an isolated pair of neutral Li and Ru atoms (lowest electronic state found, relative to the separate atoms) was studied in scalar-relativistic PBE0 (remark: not checked against measurements), where its interaction energy (1.4 Å apart) equals 3.530 eV, its interaction energy (1.5 Å apart) equals 2.225 eV, its interaction energy (1.6 Å apart) equals 1.268 eV, its interaction energy (1.8 Å apart) equals 0.016 eV and its interaction energy (2 Å apart) equals -0.803 eV.

Within PBE0-D3(BJ)/SMD//B3LYP-D4, the oxidation of Ge(GeH3)(SiH3)(OH)–SiH3 (SiGe model cluster) at the Ge–Si bond by CH3COOOH(aq) (with 3 extra water molecules treated explicitly, 1 mol L⁻¹ etchant, oxidation via a multistep mechanism) (remark: this method missed its lab check) is found to have a Gibbs energy of the reactant complex relative to the separated reactants (25 °C) of 10.5 kJ/mol, a Gibbs energy of the first transition state relative to the separated reactants (Si-O forms, 25 °C) of 77.7 kJ/mol, a Gibbs energy of the first intermediate relative to the separated reactants (with the bond whole, 25 °C) of 66.2 kJ/mol, a Gibbs energy of the second intermediate relative to the separated reactants (with the bond whole, 25 °C) of 54.2 kJ/mol, a Gibbs energy of the third transition state relative to the separated reactants (Ge-O forms, Ge-Si breaks and O-O breaks, 25 °C) of 59.6 kJ/mol and a Gibbs energy of the product complex relative to the separated reactants (25 °C) of -413.8 kJ/mol.

a 180° ferroelectric domain wall lying in the (11-20) plane of wurtzite AlN (inversion domain boundary of armchair type, -2% equibiaxial strain ⊥ c) was studied in r²SCAN+rVV10 (remark: not checked against measurements), where its wall energy equals 330.1 mJ/m², its barrier for the whole wall to move one step equals 374.8 mJ/m², its field that removes the barrier for the whole wall to move at 0 K equals 31 MV/cm and its change in polarization across the wall equals 289.3 μC/cm².

loss of one Br atom from adsorbed AlH(CH3)Br to the surface, forming AlH(CH3)* and Br*, on Al-terminated Al3Ta(110) was studied in harmonic transition-state theory on RPBE//rev-vdW-DF2 (remark: no saddle was found on the path), where its log10 of the forward rate constant in s⁻¹ (200 °C) equals 10.4, its log10 of the forward rate constant in s⁻¹ (300 °C) equals 11.0, its log10 of the forward rate constant in s⁻¹ (400 °C) equals 11.5, its log10 of the backward rate constant in s⁻¹ (300 °C, per site at unit coverages) equals 13.0 and its log10 of the reaction probability per collision from the gas (300 °C) equals 0.0.

Within rev-vdW-DF2, the CHCHCCH/Mo(110) adsorption system (remark: this method missed its lab check) is found to have a formation energy (against CH4(g) and H2(g)) of 2.37 eV.

Within PBEsol (partly with r²SCAN force constants) + T-matrix and Boltzmann transport, C-site H (H_C) in 4H-silicon carbide (4H, [H_C(k)] = 1×10²⁰ cm⁻³, q = +1, H relaxed off-site, electron–phonon scattering not included) (remark: the same calculation in r2SCAN missed its lab check on dopants that give free carriers; the defect's scattering is probably a little low; from a small supercell, whose images affect the defect strongly; rough, as an atom is too loosely held to be harmonic) is found to have a mean phonon-defect scattering rate (2 THz) of 5.9 ns⁻¹, a mean phonon-defect scattering rate (3 THz) of 100 ns⁻¹, a mean phonon-defect scattering rate (4 THz) of 270 ns⁻¹, a mean phonon-defect scattering rate (6 THz) of 110 ns⁻¹, a mean phonon-defect scattering rate (8 THz) of 150 ns⁻¹ and a mean phonon-defect scattering rate (12 THz) of 120 ns⁻¹.

A surface In atom (bonded to 3 P, and to Cl of the adsorbate; 0.3 Å below the adsorbate-free surface's top heavy atom) beside reacted HCl (split into Cl (on In) and H (on P)) on clean InP(110) slab (adsorption density 0.68 nm⁻²) was studied in r²SCAN ΔSCF on r²SCAN+rVV10 geometries (remark: its lab check passed, but had no case like this; its calibration, in a metal, may not carry over; other products may be lower), where its core-level In 3d5/2 binding energy (from the vacuum level of the adsorbate-free surface, calibrated to one measured line) equals 448.89 eV.

Within DFT-HSE06, N on Si's site next to a vacancy of Si in diamond cubic Si (Fd-3m) (charge 0, spin 1/2, about Cs symmetry, nucleus: Si with 4 Si at 2.36 Å, 3.8 Å from the atom with the most spin) (remark: the isotropic part lacks core polarization) is found to have a principal ²⁹Si hyperfine value (smallest in size) of -21.7 MHz, a principal ²⁹Si hyperfine value (middle in size) of -22.6 MHz and a principal ²⁹Si hyperfine value (largest in size) of -36.3 MHz.

Within r²SCAN+rVV10, the reaction NH3(g) → NH2* + H* (dissociative adsorption; NH2 goes to the Ga atom and H to the N atom) at two bonded surface atoms (bare Ga and bare N) on bare GaN(11-20) (1.14 nm² surface cell) is found to have a N-Ga distance at the transition state (a bond that the reaction forms) of 1.95 Å, a H-N distance at the transition state (a bond that the reaction forms) of 1.30 Å, a N-H distance at the transition state (a bond that the reaction breaks) of 1.36 Å and a lower bound on the transition state's imaginary frequency of 1445 cm-1.

the coincidence interface of W(110) with N-terminated TiN(111) (matched at 14:13 surface cells, rotated by 0.8°, TiN strained by 0.8% and -2.2%) was studied in RPBE (remark: the same calculation in r2SCAN missed its lab check; an idealized interface), where its work of adhesion equals 3.82 J/m² and its work of separation (each face keeping its interfacial atoms) equals 4.11 J/m².

K at an interstitial site (K_i) in rhombohedral ZnInGaO4 (indium gallium zinc oxide) (R3m, rhombohedral) was studied in r²SCAN with HSE06 band edges (remark: a lower state may be missing), where its highest stable charge equals 1 e and its lowest stable charge equals 0.00 e.

gaseous AsH⁻ (doublet, anion of: arsenic monohydride) was studied in ωB97X-D3(BJ), where its zero-point energy equals 0.130 eV and its harmonic wavenumber equals 2098 cm-1.

O3 adsorbed on O-precovered Rh(111) with 6.0 O atoms per nm² (surface cell area 1.01 nm²) was studied in rev-vdW-DF2 (remark: this method missed its lab check on clean surfaces; an adsorbed state may be short-lived; it may split as it lands), where its adsorption energy (negative if bound) equals -2.25 eV.

Within PBEsol on rescaled r²SCAN geometries, F at an interstitial site (F_i) in cubic WN (tungsten mononitride) (Pm-3m, cubic) (energetically most favorable site, F dislodges N and takes its place, 4 W and 1 N around F, host N moved off regular sites, for HF decomposing to dissolved F and free H2) (remark: not checked against measurements; the lowest interstitial has a host atom off its site, which may take a high barrier to reach; in the undisturbed crystal it would dissolve less, bind to vacancies much more strongly and perhaps move faster) is found to have a solution energy (without zero-point energy) of 2.08 eV and a solution energy (with zero-point energy from r2SCAN) of 2.03 eV.

An O atom (bonded to 2 Ga and 1 Zn; 3.89 Å from the defect) at interstitial H (charge -1; as H on metal; nearest metals Ga at 1.6 Å, Zn at 2.4 Å, Ga at 3.0 Å, Ga at 3.2 Å and Zn at 3.3 Å) in amorphous Ga-Zn oxide (Ga:Zn = 1:1) was studied in HSE06 on r²SCAN geometries (remark: such values missed their lab check; a learned potential made the glass; usually not the lowest form at this charge), where its quadrupole coupling C_Q of ¹⁷O equals 4.18 MHz.

gaseous GeOBr2 (name: dibromooxogermanium) was studied in CCSD(T)//ωB97X-D3(BJ), where its vertical ionization energy equals 10.66 eV.

Y-substituted wurtzite GaN (25% cation-site substitution) (zero external stress, single Ga36Y12N48 SQS cell, lowest-lying free (unconstrained) switching path found, 48-f.u. cell) was studied in DFT-PBEsol (remark: not checked against measurements), where its switching barrier equals 81.4 meV per formula unit.

Within RPBE//rev-vdW-DF2, the conversion of adsorbed CH2C(CH)CH2 and adsorbed oxygen into adsorbed CH2C(C)CH2 and adsorbed OH on Ru(0001) (remark: not checked against measurements) is found to have a reaction energy (each species adsorbed separately) of 0.38 eV.

Within DFT-PBEsol, perovskite BaTiO3 with 1 Ti for Ba and 1 Ba vacancy in 8 formula units (lowest arrangement found, stress-free, space group Pm) (remark: not checked against measurements) is found to have a lowest zone-center optical phonon (39-atom cell, no LO-TO splitting) of 47 cm-1 and a highest zone-center optical phonon (39-atom cell, no LO-TO splitting) of 828 cm-1.

Ni-site Cr (Cr_Ni) in cubic NiAl (nickel monoaluminide) (Pm-3m, cubic) was studied in DFT-r2SCAN, where its relaxation volume (216-site supercell) equals 5.7 Å³, its distance from the defect atom to the nearest Al atom equals 2.56 Å, its Bader charge of the Cr defect atom equals -0.34 e and its local magnetic moment of the Cr defect atom along the cell's equals 2.92 μB.

a free pair of neutral yttrium and tellurium atoms (lowest state found, impact parameter b = 0, vs. Ecm) was studied in scalar-relativistic Hartree-Fock (remark: not checked against measurements), where its distance of closest approach (at 1 eV) equals 2.161 Å, its distance of closest approach (at 3 eV) equals 2.066 Å, its distance of closest approach (at 10 eV) equals 1.869 Å, its distance of closest approach (at 30 eV) equals 1.596 Å, its distance of closest approach (at 100 eV) equals 1.254 Å and its distance of closest approach (at 300 eV) equals 0.962 Å.

Within DFT-r2SCAN, an O atom (bonded to 3 In and 1 Ga; 2.92 Å from the defect) at an O vacancy holding one H (charge -1; as H on metal; the missing O was bonded to 1 In, 1 Ga and 1 Zn; nearest metals Zn at 1.9 Å, In at 2.2 Å, Ga at 2.4 Å, Ga at 3.0 Å and Ga at 3.4 Å) in amorphous 2:1:1 indium-gallium-zinc oxide (remark: such values missed their lab check; a learned potential made the glass; metals trap two of the electrons, and in HSE06 such forms are almost never as stable as charge +1; includes a lasting rearrangement of the glass) is found to have a quadrupole coupling C_Q of ¹⁷O of -2.64 MHz and a field-gradient asymmetry η of 0.86.

Within LDA + Kubo-Greenwood on PBEsol geometries, ZrN in amorphous form (melt-quenched, frozen ions) (remark: the same calculation in r2SCAN missed its lab check on glasses; the true value may be far higher, owing to localization; a learned potential made the glass) is found to have a residual resistivity of 311 μΩ cm.

One He atom in vitreous Al2O3 (guest in the most stable position of one cell, its centre 2.52 Å from the nearest atom of the empty glass, nearest guest–host pair He–Al at 2.58 Å) was studied in r²SCAN on r²SCAN+rVV10 geometries (remark: not checked against measurements; a learned potential made the glass), where its solution energy (from the free gas, negative if bound) equals 0.15 eV.

Within r²SCAN+rVV10 with HSE06 band edges, Y on Mo's site in 3R-MoS2 (R3m) (with the pure elements as reservoirs) (remark: not checked against measurements) is found to have a formation energy with Fermi level in mid gap of 0.35 eV and a most stable charge with Fermi level in mid gap of -1 e.

the gas-phase dissociative ionization e⁻ + Sb(vinyl)Cl2 → SbCl2⁺ + C2H3 + 2 e⁻ was studied in CCSD(T)//ωB97X-D3(BJ) (remark: not checked against measurements), where its thermochemical threshold energy at 0 K equals 11.11 eV.

The reaction AlMe3 → C3H8Al* + H* (by C-H scission; AlMe3 = trimethylaluminium) at a full inhibitor layer of bis(dimethylamino)dimethylsilane (bound by SiMe2(NMe2)2 → SiC4H12N* + C2H6N*; 1.3 per nm²) on clean (110) surface of tungsten (1.48 nm² supercell, gas pressure 10 Pa) was studied in transition-state theory on optB88-vdW//r²SCAN+rVV10 (remark: not checked against measurements; a higher saddle may lie on the way; assumes that the H is carried off; from a constrained structure, not a true saddle; the top may be a constrained point on the way into the layer; with estimated vibrations), where its log10 of the net rate per site in s⁻¹, ignoring competing reactions (150 °C) equals -8.1, its log10 of the net rate per site in s⁻¹, ignoring competing reactions (250 °C) equals -6.9 and its log10 of the net rate per site in s⁻¹, ignoring competing reactions (350 °C) equals -6.1.

An In atom (bonded to 5 O; 2.74 Å from the defect) at interstitial H (charge -1; as a hydroxyl; nearest metals Zn at 2.6 Å, In at 2.7 Å, In at 2.7 Å, Zn at 2.9 Å and In at 2.9 Å) in amorphous 2:1:2 indium-gallium-zinc oxide was studied in DFT-r2SCAN (remark: such values missed their lab check, which had only other elements; a learned potential made the glass; it may ionize in a larger cell; metals trap two of the electrons, and in HSE06 such forms are almost never as stable as charge +1), where its quadrupole coupling C_Q of ¹¹⁵In equals 230 MHz and its field-gradient asymmetry η equals 0.79.

Within rev-vdW-DF2, an ordered monolayer of the carboxylic acid C12H22O2 (R-COOH → RCOO* + H*, R = undec-10-enyl, H* on a surface anion) on bare m-HfO2(-111) surface (surface density 2.29 molecules per nm², 1 in each cell) (remark: this kind of calculation missed its lab check) is found to have a monolayer thickness (from the uncoated surface's top atom to the molecules', not counting H) of 6.8 Å.

MoO2Cl2 adsorbed on a full inhibitor layer of tris(dimethylamino)(methyl)silane (bound by SiMe(NMe2)3 + H* → SiC5H15N2* + C2H7N; 1.4 per nm²) on amorphous SiO2 with 4.1×10¹⁴ OH/cm² (1.45 nm² supercell) was studied in transition-state theory on r²SCAN+rVV10 (remark: not checked against measurements; one patch of a glass that a learned potential made; the slab has a lower form; with estimated vibrations), where its log10 of the rate constant of molecular desorption in s⁻¹ (250 °C) equals 12.3.

Within B2GP-PLYP-D3(BJ)//ωB97X-D3(BJ), the gas-phase dissociative electron attachment e⁻ + SnFI → SnI + F⁻ (remark: not checked against measurements) is found to have a thermochemical threshold energy at 0 K of 1.57 eV.

Within rev-vdW-DF2, SiCl2OH adsorbed on the (110) facet of Mo3Si with Si as the terminating layer (remark: this method missed its lab check) is found to have a formation energy (against H2O(g), SiH4(g), HCl(g) and H2(g)) of -3.73 eV.